Relaxed structures from a DFT study of Mn substituting for Sc at the coincidence interface of Al3Sc(111) with Ti(0001)

They can include metastable forms and reference structures, such as a clean host or a free molecule. Learned potentials proposed many of the starting structures, and made any amorphous part.

A periodic cell (Al54MnSc17Ti48, net moment 2.6 μB), relaxed in r2SCAN with the first 24 atoms held:
120
Lattice="8.6688 5.0049 0 -8.6688 5.0049 0 -2.8896 1.6683 23.6332" pbc="T T T"
Ti -2.883 1.686 19.965
Ti -1.45 4.169 19.965
Ti -8.686 6.691 19.965
Ti -5.773 6.691 19.965
Ti -2.906 6.691 19.965
Ti 0.006 6.691 19.965
Ti 2.873 6.691 19.965
Ti -4.34 9.174 19.965
Ti 1.44 9.174 19.965
Ti -4.34 4.182 20.167
Ti 1.44 4.182 20.167
Ti -1.45 9.187 20.167
Al -2.848 3.321 22.355
Al -0.052 3.321 22.355
Al -10.119 5.904 22.355
Al -4.34 5.904 22.355
Al 1.44 5.904 22.355
Al -5.738 8.326 22.355
Al -2.941 8.326 22.355
Al 0.041 8.326 22.355
Al 2.838 8.326 22.355
Sc -7.229 5.851 22.47
Sc -1.45 5.851 22.47
Sc 4.329 5.851 22.47
Al 1.44 2.494 1.128
Al -8.658 5.025 1.129
Al -5.8 5.026 1.128
Al -2.879 5.026 1.127
Al -0.022 5.026 1.127
Al 2.901 5.026 1.127
Al 5.757 5.027 1.126
Al -1.449 7.497 1.126
Al 4.33 7.497 1.125
Sc -1.45 2.513 1.154
Sc -4.34 7.518 1.154
Sc 1.44 7.518 1.153
Al -1.449 0.848 3.525
Al -5.785 3.347 3.525
Al -2.892 3.347 3.523
Al -0.006 3.348 3.525
Al 2.887 3.348 3.525
Sc -7.228 5.85 3.512
Al -4.338 5.853 3.525
Sc -1.449 5.851 3.499
Al 1.44 5.853 3.523
Sc 4.33 5.85 3.499
Al -2.896 8.352 3.523
Al -0.002 8.352 3.525
Al -2.892 1.683 5.88
Al -0.005 1.681 5.897
Al -7.227 4.181 5.896
Sc -4.343 4.186 5.913
Al -1.451 4.18 5.88
Sc 1.442 4.176 5.913
Al 4.334 4.18 5.88
Al -5.781 6.686 5.896
Al -2.893 6.688 5.88
Al 0 6.684 5.88
Al 2.883 6.684 5.88
Sc -1.443 9.191 5.913
Sc -1.477 2.531 8.236
Sc -4.307 7.536 8.235
Sc 1.442 7.485 8.236
Al -4.355 2.546 8.284
Al 1.443 2.502 8.317
Al -8.659 5.024 8.316
Al -5.793 5.024 8.318
Al -2.927 5.017 8.283
Al 0.015 4.985 8.284
Al 2.87 4.985 8.283
Al 5.812 5.016 8.284
Al -1.43 7.551 8.284
Mn -7.227 5.848 10.505
Sc 4.334 5.85 10.556
Sc -1.447 5.851 10.557
Al -1.38 0.836 10.664
Al 0.039 3.295 10.664
Al 2.846 3.293 10.664
Al -5.806 3.409 10.664
Al -2.979 3.397 10.673
Al -4.405 5.841 10.664
Al 1.442 5.75 10.672
Al -2.805 8.401 10.672
Al 0.022 8.414 10.664
Ti -1.511 2.548 12.877
Ti 1.441 7.445 12.877
Ti -4.274 7.553 12.877
Ti -4.374 2.539 13.046
Ti -8.662 5.02 12.987
Ti -5.791 5.019 12.987
Ti -2.934 5.034 13.047
Ti 0.002 4.969 13.047
Ti 2.883 4.969 13.047
Ti -7.227 7.508 12.986
Ti -1.41 7.543 13.046
Ti -2.852 10.039 13.048
Ti -8.695 6.699 15.223
Ti -5.759 6.699 15.222
Ti 1.442 9.159 15.224
Ti -2.885 1.701 15.28
Ti -1.46 4.163 15.279
Ti -2.901 6.706 15.279
Ti 0.019 6.683 15.28
Ti 2.865 6.683 15.278
Ti -4.324 9.169 15.279
Ti -4.356 4.195 15.359
Ti 1.442 4.161 15.359
Ti -1.428 9.2 15.359
Ti -1.443 2.507 17.634
Ti -4.346 7.512 17.635
Ti 1.44 7.524 17.635
Ti -4.339 2.543 17.743
Ti -5.761 5 17.734
Ti -2.919 4.998 17.742
Ti 0.022 5 17.743
Ti 2.858 5 17.742
Ti -7.23 7.544 17.733
Ti -1.452 7.548 17.743
Ti -2.869 10.003 17.744
Ti -0.028 10.006 17.733

A periodic cell (Al54MnSc17Ti48, net moment 3.8 μB), relaxed in r2SCAN with the first 24 atoms held:
120
Lattice="8.6688 5.0049 0 -8.6688 5.0049 0 -2.8896 1.6683 23.6332" pbc="T T T"
Ti -2.883 1.686 19.965
Ti -1.45 4.169 19.965
Ti -8.686 6.691 19.965
Ti -5.773 6.691 19.965
Ti -2.906 6.691 19.965
Ti 0.006 6.691 19.965
Ti 2.873 6.691 19.965
Ti -4.34 9.174 19.965
Ti 1.44 9.174 19.965
Ti -4.34 4.182 20.167
Ti 1.44 4.182 20.167
Ti -1.45 9.187 20.167
Al -2.848 3.321 22.355
Al -0.052 3.321 22.355
Al -10.119 5.904 22.355
Al -4.34 5.904 22.355
Al 1.44 5.904 22.355
Al -5.738 8.326 22.355
Al -2.941 8.326 22.355
Al 0.041 8.326 22.355
Al 2.838 8.326 22.355
Sc -7.229 5.851 22.47
Sc -1.45 5.851 22.47
Sc 4.329 5.851 22.47
Al 1.44 2.491 1.124
Al -8.657 5.026 1.126
Al -5.801 5.026 1.123
Al -2.877 5.026 1.126
Al -0.023 5.026 1.125
Al 2.901 5.025 1.124
Al 5.757 5.027 1.125
Al -1.449 7.498 1.123
Al 4.33 7.496 1.124
Sc -1.45 2.513 1.167
Sc -4.34 7.518 1.154
Sc 1.44 7.518 1.154
Al -1.449 0.853 3.535
Al -5.786 3.346 3.519
Al -2.887 3.344 3.535
Al -0.011 3.344 3.535
Al 2.889 3.345 3.519
Sc -1.449 5.847 3.499
Sc -7.231 5.852 3.499
Al -4.338 5.855 3.519
Al 1.44 5.855 3.518
Sc 4.332 5.852 3.499
Al -2.897 8.352 3.519
Al -0.001 8.351 3.519
Al -2.861 1.698 5.922
Al -0.035 1.699 5.923
Al -1.448 4.146 5.922
Al -7.235 4.188 5.883
Sc -4.36 4.195 5.888
Sc 1.464 4.195 5.887
Al 4.34 4.187 5.883
Al -5.791 6.69 5.883
Al -2.893 6.675 5.883
Al -0.004 6.675 5.883
Al 2.895 6.689 5.883
Sc -1.448 9.163 5.888
Mn -1.448 2.513 8.247
Sc -4.338 7.52 8.237
Sc 1.443 7.519 8.237
Al -4.281 2.532 8.258
Al 1.385 2.531 8.258
Al -5.756 5.002 8.256
Al -2.878 4.96 8.258
Al -0.017 4.959 8.258
Al 2.862 5.002 8.255
Al -8.713 5.056 8.258
Al 5.818 5.057 8.258
Al -1.447 7.551 8.256
Sc -7.191 5.83 10.541
Sc 4.297 5.83 10.542
Sc -1.447 5.89 10.541
Al -1.448 0.837 10.621
Al -5.714 3.37 10.639
Al -2.9 3.351 10.621
Al 0.004 3.351 10.62
Al 2.819 3.37 10.638
Al -4.323 5.78 10.637
Al 1.428 5.781 10.637
Al -2.838 8.4 10.639
Al -0.056 8.4 10.639
Ti -1.448 2.512 12.832
Ti -4.338 7.517 12.816
Ti 1.441 7.517 12.816
Ti -4.332 2.526 13.037
Ti -5.763 5.003 13.038
Ti -2.901 5.004 13.038
Ti 0.006 5.003 13.038
Ti 2.867 5.004 13.037
Ti -7.232 7.531 13.037
Ti -1.447 7.54 13.037
Ti -2.879 10.018 13.038
Ti -0.017 10.018 13.038
Ti -2.873 1.692 15.267
Ti -1.447 4.158 15.267
Ti -8.693 6.698 15.266
Ti -5.758 6.703 15.256
Ti -2.92 6.699 15.255
Ti 0.024 6.698 15.256
Ti 2.862 6.704 15.254
Ti -4.334 9.156 15.255
Ti 1.439 9.156 15.256
Ti -4.335 4.183 15.377
Ti 1.44 4.183 15.377
Ti -1.448 9.191 15.377
Ti -1.45 2.511 17.623
Ti -4.34 7.516 17.626
Ti 1.439 7.516 17.626
Ti -4.34 2.542 17.744
Ti -5.76 5 17.74
Ti -2.919 5 17.743
Ti 0.021 5 17.744
Ti 2.862 5 17.739
Ti -7.229 7.547 17.743
Ti -1.45 7.546 17.739
Ti -2.869 10.004 17.744
Ti -0.029 10.005 17.743

A slab (Al54MnSc17Ti48, net moment 15.2 μB), relaxed in r2SCAN with the first 24 atoms held:
120
Lattice="8.6688 5.0049 0 -8.6688 5.0049 0 0 0 34.34" pbc="T T F"
Ti -2.883 1.686 13.433
Ti -0.016 1.686 13.433
Ti 2.897 1.686 13.433
Ti -1.449 4.169 13.433
Ti 4.33 4.169 13.433
Ti -2.906 6.691 13.433
Ti 0.007 6.691 13.433
Ti 2.873 6.691 13.433
Ti 1.44 9.174 13.433
Ti -4.339 4.182 13.634
Ti 1.44 4.182 13.634
Ti 7.22 4.182 13.634
Al -1.449 0.899 15.823
Al -2.848 3.321 15.823
Al -0.051 3.321 15.823
Al 2.932 3.321 15.823
Al 5.728 3.321 15.823
Al -4.339 5.904 15.823
Al 1.44 5.904 15.823
Al 0.042 8.326 15.823
Al 2.839 8.326 15.823
Sc 1.44 0.845 15.938
Sc -1.449 5.85 15.938
Sc 4.33 5.85 15.938
Ti -0.008 0.007 6.526
Ti -4.338 2.518 6.525
Ti -1.449 2.512 6.497
Ti 1.441 2.518 6.525
Ti 4.331 2.512 6.498
Ti -5.779 5.012 6.526
Ti -2.898 5.012 6.525
Ti 0 5.012 6.526
Ti 2.882 5.012 6.525
Ti 5.78 5.012 6.526
Ti -1.448 7.523 6.525
Ti 1.441 7.517 6.498
Ti -2.892 1.68 8.726
Ti -0.006 1.68 8.726
Ti 2.887 1.68 8.726
Ti -7.228 4.179 8.727
Ti -1.449 4.178 8.727
Ti 4.33 4.178 8.727
Ti -2.895 6.684 8.726
Ti -0.002 6.685 8.726
Ti 2.884 6.685 8.726
Ti -4.339 4.182 8.772
Ti 1.441 4.182 8.772
Ti 7.22 4.182 8.772
Ti -1.449 2.512 11.13
Ti 4.331 2.512 11.13
Ti 1.441 7.517 11.13
Ti -4.338 2.547 11.216
Ti 1.441 2.547 11.216
Ti -5.752 4.996 11.216
Ti -2.924 4.996 11.216
Ti 0.027 4.997 11.216
Ti 2.855 4.996 11.216
Ti 5.806 4.997 11.216
Ti 8.635 4.996 11.216
Ti -1.448 7.553 11.216
Al -2.877 1.69 18.223
Al -0.02 1.69 18.224
Al 2.903 1.691 18.221
Al -1.449 4.162 18.222
Sc 1.441 4.182 18.25
Al 4.33 4.161 18.221
Sc 7.22 4.183 18.25
Al -2.91 6.695 18.223
Al 0.013 6.696 18.222
Al 2.869 6.695 18.223
Al 1.44 9.165 18.221
Sc -4.339 4.182 18.25
Al -0.006 0.012 20.617
Al -4.34 2.519 20.616
Sc -1.449 2.516 20.596
Al 1.441 2.519 20.617
Sc 4.33 2.516 20.59
Al -5.782 5.017 20.617
Al -2.896 5.019 20.617
Al -0.004 5.019 20.616
Al 2.881 5.017 20.617
Al 5.775 5.017 20.617
Al -1.449 7.525 20.616
Sc 1.44 7.521 20.589
Al -1.45 0.847 22.981
Sc 1.437 0.853 22.984
Al -5.786 3.353 22.973
Al -2.897 3.354 22.979
Al -0.002 3.354 22.979
Al 2.887 3.353 22.975
Al 5.774 3.351 22.973
Al -4.341 5.856 22.975
Sc -1.45 5.852 22.984
Al 1.44 5.856 22.974
Sc 4.331 5.857 22.984
Al -0.005 8.356 22.973
Sc -4.365 4.202 25.312
Sc 1.463 4.203 25.312
Sc -1.451 9.165 25.313
Al -2.906 1.68 25.381
Al 0.003 1.68 25.381
Al 2.849 1.678 25.38
Al -7.243 4.224 25.376
Al -1.451 4.2 25.38
Al 4.34 4.223 25.377
Al -2.874 6.665 25.379
Al -0.028 6.664 25.378
Al 2.917 6.684 25.378
Mn -1.453 2.526 27.444
Sc 4.327 2.525 27.662
Sc 1.438 7.53 27.659
Al -0.012 0.075 27.797
Al -4.294 2.502 27.795
Al 1.391 2.501 27.797
Al -2.855 4.995 27.795
Al -0.05 4.995 27.79
Al -5.838 5.057 27.826
Al 2.933 5.057 27.827
Al 5.777 5.079 27.796
Al -1.451 7.471 27.825

A slab (Al54MnSc17Ti48, net moment 15.9 μB), relaxed in r2SCAN with the first 24 atoms held:
120
Lattice="8.6688 5.0049 0 -8.6688 5.0049 0 0 0 34.34" pbc="T T F"
Ti -2.883 1.686 13.433
Ti -0.016 1.686 13.433
Ti 2.897 1.686 13.433
Ti -1.449 4.169 13.433
Ti 4.33 4.169 13.433
Ti -2.906 6.691 13.433
Ti 0.007 6.691 13.433
Ti 2.873 6.691 13.433
Ti 1.44 9.174 13.433
Ti -4.339 4.182 13.634
Ti 1.44 4.182 13.634
Ti 7.22 4.182 13.634
Al -1.449 0.899 15.823
Al -2.848 3.321 15.823
Al -0.051 3.321 15.823
Al 2.932 3.321 15.823
Al 5.728 3.321 15.823
Al -4.339 5.904 15.823
Al 1.44 5.904 15.823
Al 0.042 8.326 15.823
Al 2.839 8.326 15.823
Sc 1.44 0.845 15.938
Sc -1.449 5.85 15.938
Sc 4.33 5.85 15.938
Ti -4.339 2.513 6.525
Ti -1.449 2.507 6.498
Ti 1.44 2.513 6.525
Ti 4.33 2.507 6.497
Ti -5.78 5.007 6.526
Ti -2.899 5.007 6.525
Ti 0 5.007 6.526
Ti 2.881 5.007 6.525
Ti 5.779 5.008 6.526
Ti 8.66 5.007 6.525
Ti -1.45 7.518 6.525
Ti 1.44 7.512 6.497
Ti -2.892 1.677 8.726
Ti -0.006 1.676 8.726
Ti 2.887 1.677 8.726
Ti -7.229 4.175 8.727
Ti -1.45 4.175 8.726
Ti 4.33 4.175 8.726
Ti -2.896 6.681 8.726
Ti -0.003 6.681 8.726
Ti 2.883 6.681 8.726
Ti -4.339 4.178 8.772
Ti 1.44 4.178 8.772
Ti 7.219 4.179 8.772
Ti -1.449 2.51 11.13
Ti 4.331 2.511 11.13
Ti 1.441 7.515 11.13
Ti -4.338 2.546 11.216
Ti 1.441 2.546 11.215
Ti -5.752 4.995 11.217
Ti -2.925 4.995 11.217
Ti 0.027 4.995 11.216
Ti 2.855 4.995 11.216
Ti 5.806 4.995 11.217
Ti 8.634 4.995 11.216
Ti -1.449 7.551 11.215
Al -2.877 1.694 18.221
Al -0.023 1.692 18.221
Al 2.902 1.694 18.221
Al -1.451 4.162 18.22
Al 4.328 4.164 18.22
Al -2.913 6.699 18.223
Al 0.011 6.698 18.22
Al 2.866 6.698 18.223
Al 1.438 9.166 18.22
Sc -4.341 4.186 18.26
Sc 1.438 4.185 18.25
Sc 7.218 4.186 18.251
Al -0.012 0.017 20.614
Al -4.344 2.53 20.625
Sc -1.455 2.523 20.59
Al 1.437 2.527 20.613
Sc 4.326 2.519 20.591
Al -5.782 5.021 20.627
Al -2.905 5.02 20.626
Al -0.007 5.022 20.613
Al 2.878 5.024 20.613
Al 5.772 5.024 20.613
Al -1.454 7.531 20.613
Sc 1.437 7.528 20.59
Al -1.464 0.868 22.984
Sc 1.414 0.87 22.963
Al 2.884 3.349 22.984
Al 5.763 3.349 22.984
Al -5.767 3.374 23.002
Al -2.923 3.374 23.001
Al -0.024 3.362 22.982
Al -4.346 5.836 23.004
Sc 4.323 5.843 22.963
Sc -1.438 5.875 22.962
Al 1.441 5.873 22.984
Al 0.001 8.366 22.983
Mn -4.347 4.195 25.187
Sc 1.428 4.199 25.308
Sc 7.211 4.2 25.307
Al -2.947 1.736 25.357
Al 0.026 1.673 25.366
Al -7.177 4.216 25.355
Al -1.519 4.218 25.355
Al 4.32 4.246 25.366
Al -5.776 6.641 25.359
Al -2.92 6.643 25.359
Al -0.054 6.678 25.367
Al 2.919 6.742 25.358
Sc -1.431 2.519 27.665
Al -4.351 2.582 27.719
Sc 4.318 2.571 27.668
Al -5.751 5.012 27.715
Al -2.948 5.013 27.719
Sc 1.399 7.524 27.666
Al 0.026 0.041 27.786
Al 1.444 2.498 27.785
Al -0.059 5.047 27.779
Al 2.901 5.07 27.781
Al 5.734 5.07 27.78
Al -1.475 7.502 27.785

A slab (Al54MnSc17Ti48, net moment 15.8 μB), relaxed in r2SCAN with the first 24 atoms held:
120
Lattice="8.6688 5.0049 0 -8.6688 5.0049 0 0 0 34.34" pbc="T T F"
Ti -2.883 1.686 13.433
Ti -0.016 1.686 13.433
Ti 2.897 1.686 13.433
Ti -1.449 4.169 13.433
Ti 4.33 4.169 13.433
Ti -2.906 6.691 13.433
Ti 0.007 6.691 13.433
Ti 2.873 6.691 13.433
Ti 1.44 9.174 13.433
Ti -4.339 4.182 13.634
Ti 1.44 4.182 13.634
Ti 7.22 4.182 13.634
Al -1.449 0.899 15.823
Al -2.848 3.321 15.823
Al -0.051 3.321 15.823
Al 2.932 3.321 15.823
Al 5.728 3.321 15.823
Al -4.339 5.904 15.823
Al 1.44 5.904 15.823
Al 0.042 8.326 15.823
Al 2.839 8.326 15.823
Sc 1.44 0.845 15.938
Sc -1.449 5.85 15.938
Sc 4.33 5.85 15.938
Mn 1.444 2.509 4.558
Ti 0.003 0.069 6.438
Ti -1.383 2.493 6.408
Ti 4.271 2.494 6.408
Ti 0.045 4.975 6.431
Ti 2.843 4.976 6.43
Ti -5.784 5.074 6.44
Ti -4.332 2.524 6.476
Ti -1.449 7.528 6.476
Ti 1.443 7.54 6.538
Ti -2.87 5 6.559
Ti 5.757 5.001 6.559
Ti 1.444 2.514 6.925
Ti -2.898 1.717 8.695
Ti -1.378 4.139 8.697
Ti 4.263 4.14 8.697
Ti -4.36 4.153 8.745
Ti -7.226 4.254 8.697
Ti -2.885 6.722 8.695
Ti -0.044 6.673 8.697
Ti 2.93 6.673 8.697
Ti -1.423 9.157 8.744
Ti -0.103 1.617 8.853
Ti 1.443 4.309 8.88
Ti -5.679 6.622 8.854
Ti -1.469 2.522 11.133
Ti 4.353 2.522 11.134
Ti 1.442 7.506 11.111
Ti -4.338 2.548 11.217
Ti 1.442 2.554 11.219
Ti -5.758 4.979 11.212
Ti -2.935 5.005 11.203
Ti 0.015 5.005 11.217
Ti 2.869 5.005 11.217
Ti 5.819 5.005 11.204
Ti -1.447 7.553 11.216
Ti -0.027 9.984 11.211
Al -2.877 1.692 18.223
Al -0.022 1.691 18.225
Al 2.903 1.692 18.222
Sc -4.339 4.184 18.249
Al -1.45 4.161 18.222
Sc 1.44 4.183 18.25
Al 4.33 4.161 18.22
Sc 7.219 4.183 18.249
Al -2.911 6.696 18.223
Al 0.013 6.697 18.222
Al 2.868 6.696 18.223
Al 1.439 9.166 18.221
Al -0.009 0.014 20.618
Al -4.34 2.521 20.617
Sc -1.451 2.518 20.596
Al 1.438 2.522 20.618
Sc 4.328 2.518 20.59
Al -5.784 5.02 20.615
Al -2.897 5.019 20.617
Al -0.005 5.019 20.617
Al 2.881 5.02 20.616
Al 5.775 5.02 20.617
Al -1.45 7.526 20.615
Sc 1.439 7.523 20.59
Al -1.452 0.854 22.984
Sc 1.432 0.856 22.986
Al -5.782 3.352 22.966
Al -2.894 3.354 22.983
Al -0.009 3.353 22.983
Al 2.879 3.351 22.97
Al 5.77 3.359 22.969
Al -4.337 5.855 22.969
Sc -1.453 5.852 22.988
Al 1.433 5.856 22.968
Sc 4.332 5.861 22.987
Al -0.005 8.364 22.968
Sc -4.357 4.199 25.298
Sc 1.447 4.2 25.299
Sc 7.214 4.177 25.299
Al 2.85 1.68 25.367
Al -7.241 4.223 25.362
Al 4.331 4.222 25.363
Al -2.88 6.675 25.364
Al -0.03 6.674 25.363
Al 2.908 6.686 25.364
Al -2.874 1.704 25.479
Al -0.035 1.704 25.475
Al -1.454 4.162 25.478
Al 1.47 2.455 27.721
Sc 4.322 2.529 27.658
Al -8.599 5.037 27.716
Al 5.685 5.033 27.72
Al -2.861 5.098 27.722
Al -0.052 5.099 27.718
Sc 1.433 7.535 27.655
Al 4.285 7.46 27.72
Al -5.789 5.03 27.826
Al 2.875 5.03 27.828
Al -1.455 7.538 27.828

A slab (Al54MnSc17Ti48, net moment 6.1 μB), relaxed in r2SCAN with the first 24 atoms held:
120
Lattice="8.6688 5.0049 0 -8.6688 5.0049 0 0 0 34.34" pbc="T T F"
Ti -2.883 1.686 13.433
Ti -0.016 1.686 13.433
Ti 2.897 1.686 13.433
Ti -1.449 4.169 13.433
Ti 4.33 4.169 13.433
Ti -2.906 6.691 13.433
Ti 0.007 6.691 13.433
Ti 2.873 6.691 13.433
Ti 1.44 9.174 13.433
Ti -4.339 4.182 13.634
Ti 1.44 4.182 13.634
Ti 7.22 4.182 13.634
Al -1.449 0.899 15.823
Al -2.848 3.321 15.823
Al -0.051 3.321 15.823
Al 2.932 3.321 15.823
Al 5.728 3.321 15.823
Al -4.339 5.904 15.823
Al 1.44 5.904 15.823
Al 0.042 8.326 15.823
Al 2.839 8.326 15.823
Sc 1.44 0.845 15.938
Sc -1.449 5.85 15.938
Sc 4.33 5.85 15.938
Mn 1.441 2.502 4.576
Ti 0.011 0.079 6.447
Ti -1.369 2.491 6.419
Ti 4.248 2.491 6.42
Ti 0.048 4.954 6.44
Ti 2.83 4.953 6.439
Ti -5.801 5.084 6.449
Ti -4.338 2.517 6.468
Ti -2.87 4.993 6.535
Ti 5.748 4.994 6.535
Ti -1.452 7.521 6.467
Ti 1.438 7.541 6.513
Ti 1.439 2.511 6.949
Ti -2.902 1.708 8.684
Ti -1.395 4.145 8.696
Ti 4.274 4.145 8.696
Ti -7.229 4.234 8.695
Ti -4.358 4.153 8.735
Ti -2.887 6.712 8.684
Ti -0.039 6.674 8.688
Ti 2.918 6.674 8.687
Ti -1.432 9.157 8.733
Ti -0.102 1.617 8.859
Ti 1.44 4.298 8.883
Ti -5.688 6.623 8.86
Ti -1.474 2.521 11.136
Ti 4.355 2.521 11.136
Ti 1.441 7.502 11.11
Ti -4.339 2.545 11.213
Ti 1.441 2.555 11.23
Ti -5.759 4.976 11.216
Ti -2.938 5.005 11.202
Ti 0.014 5.004 11.221
Ti 2.867 5.004 11.221
Ti 5.82 5.005 11.201
Ti -1.448 7.551 11.212
Ti -0.029 9.98 11.216
Al -2.876 1.692 18.223
Al -0.022 1.691 18.225
Al 2.902 1.691 18.223
Sc -4.339 4.184 18.249
Al -1.45 4.161 18.223
Sc 1.44 4.183 18.249
Al 4.33 4.16 18.22
Sc 7.219 4.183 18.249
Al -2.911 6.697 18.222
Al 0.013 6.697 18.221
Al 2.868 6.696 18.223
Al 1.439 9.166 18.221
Al -0.01 0.014 20.618
Al -4.34 2.521 20.617
Sc -1.451 2.518 20.596
Al 1.438 2.521 20.617
Sc 4.328 2.518 20.59
Al -5.784 5.019 20.615
Al -2.897 5.018 20.617
Al -0.005 5.019 20.617
Al 2.881 5.02 20.615
Al 5.775 5.02 20.617
Al -1.45 7.526 20.614
Sc 1.439 7.522 20.59
Al -1.452 0.854 22.983
Sc 1.432 0.856 22.986
Al -5.782 3.351 22.966
Al -2.895 3.353 22.983
Al -0.009 3.353 22.983
Al 2.879 3.35 22.97
Al 5.77 3.359 22.968
Al -4.337 5.854 22.969
Sc -1.453 5.851 22.988
Al 1.433 5.855 22.967
Sc 4.332 5.86 22.987
Al -0.005 8.364 22.967
Sc -4.357 4.198 25.298
Sc 1.447 4.199 25.299
Sc 7.214 4.176 25.299
Al 2.85 1.679 25.366
Al -7.241 4.222 25.361
Al 4.331 4.222 25.363
Al -2.88 6.674 25.364
Al -0.03 6.674 25.362
Al 2.908 6.686 25.363
Al -2.874 1.703 25.478
Al -0.035 1.703 25.475
Al -1.454 4.161 25.478
Al 1.47 2.454 27.72
Sc 4.322 2.528 27.657
Al -8.599 5.036 27.716
Al 5.685 5.032 27.719
Al -2.861 5.097 27.721
Al -0.053 5.098 27.717
Sc 1.433 7.534 27.654
Al 4.285 7.459 27.719
Al -5.789 5.029 27.825
Al 2.875 5.029 27.828
Al -1.456 7.537 27.827
